Calculations on Tl2O [P-3m1] with r2SCAN+rVV10 (remark: without LO-TO splitting) yield a highest-frequency Γ mode without LO–TO splitting of 316 cm-1.